Computed values

Task: estimate the r2SCAN result for interstitial H in amorphous In-Ga-Zn oxide (In:Ga:Zn = 2:3:1) (mean over samples) (remark: a learned potential made the glass; not checked against measurements; the RPA puts such levels lower in energy; some of its traps are shallow in r2SCAN, and may ionise in a larger cell).
Answer: CTL (+1/-1) depth from the CBM, most stable site at each charge -0.73 eV